Compound  Symmetry  Case  Functional  Remark  Result
W  Ibam, #72  -  DFT (LDA)  -  mean density of states in a window of roughly ±0.2 eV centred on EF 0.973 states/eV per atom
ScMo5  C2/m  +1.5% biaxial strain in the (001) plane  DFT-HSE06  -  mean density of states in a window of roughly ±0.2 eV centred on EF 0.559 states/eV per atom; elastic strain energy 9.211 meV atom⁻¹; average in-plane stress (tensile positive) 5.866 GPa
WNi2  P6/mmm, #191  -  DFT (LDA)  -  mean density of states in a window of roughly ±0.2 eV centred on EF 0.757 states/eV per atom; avg. Fermi velocity vF 4.358 10⁵ m/s
LaCo2Al2B  P4/mmm  -  DFT-HSE06  -  mean density of states in a window of roughly ±0.2 eV centred on EF 0.381 states/eV per atom; spin polarization P close to the Fermi level 23.82 %; maximum spin magnetic moment on a single atom 1.018 Bohr magnetons
TiVGe  I4/mmm  -  AM05  -  mean density of states in a window of roughly ±0.2 eV centred on EF 0.564 states/eV per atom
V3S2  I4/mmm  at 1.5 GPa  BEEF-vdW  -  mean density of states in a window of roughly ±0.2 eV centred on EF 0.697 states/eV per atom
Cu4Sn  I4/m, #87  -1.6% biaxial strain parallel to (001)  mBEEF  -  mean density of states in a window of roughly ±0.2 eV centred on EF 0.247 states/eV per atom; elastic strain energy 4.085 meV atom⁻¹; average in-plane stress (tensile positive) -2.075 GPa
CsVTe3  C222_1, #20  -  TM  -  mean density of states in a window of roughly ±0.2 eV centred on EF 0.281 states/eV per atom
LaPd4Zn  Cmmm, #65  -4.5% biaxial strain parallel to (100)  TM  -  mean density of states in a window of roughly ±0.2 eV centred on EF 0.372 states/eV per atom; elastic strain energy 57.50 meV atom⁻¹; average in-plane stress (tensile positive) -11.50 GPa
MgCu3In2  P-3m1, #164  -  r2SCAN+SOC  -  mean density of states in a window of roughly ±0.2 eV centred on EF 0.261 states/eV per atom
W2IrCu  I4/mmm, #139  -  DFT-HSE06  -  mean density of states in a window of roughly ±0.2 eV centred on EF 0.788 states/eV per atom; avg. Fermi velocity vF 4.101 10⁵ m/s
Y3PdIn2  P-3m1, #164  -  HSE12s  -  mean density of states in a window of roughly ±0.2 eV centred on EF 0.527 states/eV per atom
MoCuAl4  I4/mmm, #139  constrained to the TiCuAl4 lattice  DFT-PBEsol  -  mean density of states in a window of roughly ±0.2 eV centred on EF 0.160 states/eV per atom; intraband plasma frequency ωp (isotropic average) 4.143 eV; Drude ħω_p (ab-plane component) 3.921 eV; free-carrier plasma energy in the c direction 4.555 eV; direction-averaged ρλ 25.01 10⁻¹⁶ Ω m²; product of resistivity and electron mean free path in the ab plane 30.39 10⁻¹⁶ Ω m²
SrMgZnSi2  I-4m2, #119  -  OFR2  -  mean density of states in a window of roughly ±0.2 eV centred on EF 0.227 states/eV per atom
Ba2SrCa  Cmm2  -  r2SCAN+SOC  -  mean density of states in a window of roughly ±0.2 eV centred on EF 1.323 states/eV per atom
LaAl2Ge2  P-3m1, #164  -  WC  -  mean density of states in a window of roughly ±0.2 eV centred on EF 0.384 states/eV per atom
SrNiRuGe2  I-4m2, #119  +3% biaxial strain parallel to (001)  AM05  -  mean density of states in a window of roughly ±0.2 eV centred on EF 0.562 states/eV per atom; elastic strain energy 16.85 meV atom⁻¹; average in-plane stress (tensile positive) 4.332 GPa
V4AuSnC2  P-6m2, #187  -  DFT-HSE06  -  mean density of states in a window of roughly ±0.2 eV centred on EF 0.476 states/eV per atom
Ge2STe3  Cm  +1.6% biaxial strain in the (001) plane  DFT (LDA)  doubtful: a label or description may not fit the structure that was computed  mean density of states in a window of roughly ±0.2 eV centred on EF 0.288 states/eV per atom; elastic strain energy 2.396 meV atom⁻¹; average in-plane stress (tensile positive) 0.837 GPa
BaNi2P2  I4/mmm, #139  +3.6% biaxial strain parallel to (001)  PBEsol+SOC  -  mean density of states in a window of roughly ±0.2 eV centred on EF 0.698 states/eV per atom
AuNi2In  I-4m2, #119  -  DFT-r2SCAN  -  mean density of states in a window of roughly ±0.2 eV centred on EF 0.567 states/eV per atom; avg. Fermi velocity vF 4.873 10⁵ m/s; intraband plasma frequency ωp (isotropic average) 5.280 eV; Drude ħω_p (ab-plane component) 4.689 eV; free-carrier plasma energy in the c direction 6.298 eV; direction-averaged ρλ 10.13 10⁻¹⁶ Ω m²
Sc3NiZn2  P4/mmm  -  r2SCAN+rVV10  -  mean density of states in a window of roughly ±0.2 eV centred on EF 0.677 states/eV per atom
InGa3PSb3  P3m1  -2% uniaxial strain along [1-100]  DFT-PBEsol  -  mean density of states in a window of roughly ±0.2 eV centred on EF 0.089 states/eV per atom; elastic strain energy 2.403 meV atom⁻¹; uniaxial tensile stress (negative in compression) -1.409 GPa
Li3Ru  P6_3/mmc, #194  -  DFT-r2SCAN  -  mean density of states in a window of roughly ±0.2 eV centred on EF 0.645 states/eV per atom; spin polarization P close to the Fermi level -73.48 %; maximum spin magnetic moment on a single atom 1.308 Bohr magnetons
V5Ge  Cmmm  at 10 GPa  DFT-PBEsol  -  mean density of states in a window of roughly ±0.2 eV centred on EF 0.874 states/eV per atom
SrLaAu2Sb2  P-3m1, #164  -  revTPSS  -  mean density of states in a window of roughly ±0.2 eV centred on EF 0.372 states/eV per atom
ZrTiIr  Imma, #74  -  OFR2  -  mean density of states in a window of roughly ±0.2 eV centred on EF 0.761 states/eV per atom
Mn6InGaC2  Fm-3m, #225  -1% [001] uniaxial strain  DFT-PBEsol  -  mean density of states in a window of roughly ±0.2 eV centred on EF 0.766 states/eV per atom; spin polarization P close to the Fermi level -38.87 %; maximum spin magnetic moment on a single atom 1.275 Bohr magnetons; elastic strain energy 1.388 meV atom⁻¹; uniaxial tensile stress (negative in compression) -4.221 GPa
SrBaCu2As2  P-3m1  -  DFT-r2SCAN  -  mean density of states in a window of roughly ±0.2 eV centred on EF 0.096 states/eV per atom; G_VRH 41.55 GPa; aggregate Young's modulus Y (VRH) 101.5 GPa; elastic constant C11 132.7 GPa; elastic constant C12 31.48 GPa; elastic constant C13 33.15 GPa
ScZrTi2As2  I4mm, #107  constrained to the ScZrTi2Sb2 lattice  DFT-PBEsol  -  mean density of states in a window of roughly ±0.2 eV centred on EF 0.843 states/eV per atom
Ga7Sn3  C2/m, #12  -  BEEF-vdW  doubtful  mean density of states in a window of roughly ±0.2 eV centred on EF 0.403 states/eV per atom
BaIrGa2  R-3m, #166  -  DFT-PBEsol  -  mean density of states in a window of roughly ±0.2 eV centred on EF 0.705 states/eV per atom; avg. Fermi velocity vF 5.191 10⁵ m/s; G_VRH 30.02 GPa; aggregate Young's modulus Y (VRH) 79.26 GPa; elastic constant C11 156.1 GPa; elastic constant C12 69.82 GPa